Calculated properties

triclinic TaNbTiSnS8 (P-1, no. 2); r2SCAN+D3(BJ); ρ: 4.640 g/cm^3; ⟨dNN⟩: 2.462 Å; unit-cell parameter a: 6.754 Å; b: 6.768 Å; c-axis lattice parameter: 7.031 Å; mean nearest-neighbour (NN) distance of niobium for a coordination number of 6: 2.479 Å
SrTiIrGa (F-43m); HSE06; ρ: 9.239 g/cm^3; ⟨dNN⟩: 2.852 Å; unit-cell parameter a: 6.586 Å; average nearest-neighbor distance at the 8-coordinate Sr site: 2.852 Å
cubic Pt7Au (Fm-3m, no. 225); r²SCAN; ρ: 20.88 g/cm^3; ⟨dNN⟩: 2.801 Å; unit-cell parameter a: 7.922 Å; average nearest-neighbor distance at the 12-coordinate Au site: 2.801 Å
rhombohedral La2CoSn (R3m, no. 160); r²SCAN; ρ: 7.415 g/cm^3; ⟨dNN⟩: 2.894 Å; unit-cell parameter a: 4.620 Å; c-axis lattice parameter: 16.56 Å; average nearest-neighbor distance at the 3-coordinate Sn site: 2.683 Å
tetragonal Sc3TiAu4 (P4/mmm, no. 123); r²SCAN; ρ: 10.69 g/cm^3; ⟨dNN⟩: 2.892 Å; unit-cell parameter a: 3.375 Å; c-axis lattice parameter: 13.23 Å; mean distance between the Au site and its first-shell neighbors: 3.086 Å
trigonal SrH2CdO2Cl2 (P3m1, no. 156); HSE06; ρ: 3.742 g/cm^3; ⟨dNN⟩: 1.771 Å; unit-cell parameter a: 3.921 Å; c-axis lattice parameter: 10.16 Å; average nearest-neighbor distance at the 3-coordinate Sr site: 2.413 Å
monoclinic CaMg3C6 (Pm, no. 6); r²SCAN; ρ: 2.256 g/cm^3; ⟨dNN⟩: 1.690 Å; unit-cell parameter a: 5.412 Å; b: 3.842 Å; c-axis lattice parameter: 6.555 Å; cell angle beta (conventional cell): 92.14 deg
rhombohedral Hf2CSb (R-3m, no. 166); r²SCAN; ρ: 11.58 g/cm^3; ⟨dNN⟩: 2.481 Å; unit-cell parameter a: 3.436 Å; c-axis lattice parameter: 20.65 Å; average nearest-neighbor distance at the 3-coordinate Hf site: 2.302 Å
orthorhombic Ba2ZnO3 (Immm, no. 71); HSE06; ρ: 6.131 g/cm^3; ⟨dNN⟩: 2.241 Å; unit-cell parameter a: 3.721 Å; b: 4.267 Å; average nearest-neighbor distance at the 7-coordinate Ba site: 2.773 Å
rhombohedral LaAuSeTe (R-3m, no. 166); r²SCAN; ρ: 7.386 g/cm^3; ⟨dNN⟩: 2.835 Å; unit-cell parameter a: 4.728 Å; c-axis lattice parameter: 37.80 Å; average nearest-neighbor distance at the 4-coordinate Au site: 2.840 Å
Rh2Au3 (I4/mmm); r²SCAN; ρ: 16.47 g/cm^3; ⟨dNN⟩: 2.811 Å; unit-cell parameter a: 2.815 Å; c-axis lattice parameter: 20.27 Å; average nearest-neighbor distance at the 12-coordinate Au site: 2.845 Å
orthorhombic Mg2InHf3Ir6 (Immm, no. 71); r²SCAN; ρ: 15.70 g/cm^3; ⟨dNN⟩: 2.749 Å; unit-cell parameter a: 4.417 Å; b: 6.691 Å; c-axis lattice parameter: 13.26 Å; mean nearest-neighbour (NN) distance of magnesium for a coordination number of 8: 2.756 Å
Nb2Ru (P-3m1); r²SCAN; ρ: 9.709 g/cm^3; ⟨dNN⟩: 2.748 Å; unit-cell parameter a: 4.526 Å; c-axis lattice parameter: 5.532 Å; average nearest-neighbor distance at the 14-coordinate Nb site: 2.955 Å
orthorhombic Sc2Ru3Al (Cmmm, no. 65); r²SCAN; ρ: 7.619 g/cm^3; ⟨dNN⟩: 2.662 Å; unit-cell parameter a: 4.351 Å; b: 13.21 Å; c-axis lattice parameter: 3.186 Å; average nearest-neighbor distance at the 8-coordinate Al site: 2.674 Å
cubic Ru2CuAl (Fm-3m, no. 225); r²SCAN; ρ: 9.368 g/cm^3; ⟨dNN⟩: 2.564 Å; unit-cell parameter a: 5.920 Å; average nearest-neighbor distance at the 12-coordinate Ru site: 2.696 Å
15R-ZnS (R3m), +3% biaxial strain in the (0001) plane; r²SCAN; ρ: 3.962 g/cm^3; ⟨dNN⟩: 2.345 Å; d_min(S–first shell): 2.342 Å; maximum first-shell bond length around sulfur: 2.377 Å; relative change in the (0001) interplanar spacing: -1.725 % [measured: unstrained ZnS (α, hexagonal, P63mc): density = 3.98 g/cm³]
tetragonal TaNb3 (P4/nmm, no. 129); r²SCAN; ρ: 10.59 g/cm^3; ⟨dNN⟩: 2.854 Å; unit-cell parameter a: 3.302 Å; c-axis lattice parameter: 13.22 Å; mean distance between the Nb site and its first-shell neighbors: 2.948 Å
orthorhombic BaInSi2Ge (Imm2, no. 44); r²SCAN; ρ: 5.125 g/cm^3; ⟨dNN⟩: 2.816 Å; unit-cell parameter a: 4.514 Å; b: 4.738 Å; c-axis lattice parameter: 11.54 Å; mean distance between the Si site and its first-shell neighbors: 2.694 Å
orthorhombic AuMg3Zn2 (Amm2, no. 38); r²SCAN; ρ: 6.445 g/cm^3; ⟨dNN⟩: 2.790 Å; unit-cell parameter a: 4.680 Å; b: 8.677 Å; c-axis lattice parameter: 5.084 Å; average nearest-neighbor distance at the 12-coordinate Au site: 2.876 Å
LiBO2 (C2/c); HSE06+D3; ρ: 2.156 g/cm^3; ⟨dNN⟩: 1.564 Å; unit-cell parameter a: 5.522 Å; b: 7.913 Å; c-axis lattice parameter: 4.001 Å; cell angle beta (conventional cell): 118.8 deg [measured: LiBO2 (phase not stated): density = 2.18 g/cm³ (298 K, monoclinic)]
trigonal KRb2Nb3O9 (P3m1, no. 156); r²SCAN; ρ: 5.199 g/cm^3; ⟨dNN⟩: 2.068 Å; unit-cell parameter a: 5.746 Å; c-axis lattice parameter: 7.069 Å; mean nearest-neighbour (NN) distance of potassium for a coordination number of 12: 2.872 Å; mean nearest-neighbour (NN) distance of rubidium for a coordination number of 12: 2.883 Å
Y4O (Pm-3m); r²SCAN; ρ: 5.044 g/cm^3; ⟨dNN⟩: 2.688 Å; unit-cell parameter a: 4.964 Å; mean distance between the Y site and its first-shell neighbors: 3.168 Å
Sr2CuZn (Amm2); r²SCAN; ρ: 4.222 g/cm^3; ⟨dNN⟩: 2.877 Å; unit-cell parameter a: 4.389 Å; b: 4.620 Å; c-axis lattice parameter: 11.80 Å; average nearest-neighbor distance at the 2-coordinate Cu site: 2.508 Å
soda niter (sodium nitrate); HSE06; ρ: 2.222 g/cm^3; ⟨dNN⟩: 1.477 Å; unit-cell parameter a: 5.099 Å; c-axis lattice parameter: 16.92 Å; average nearest-neighbor distance at the 6-coordinate Na site: 2.423 Å [measured: density = 2.257 g/cm³ (trigonal), a = 5.07, c = 16.829 Å (soda niter (calcite type), 298 K, X-ray diffraction)]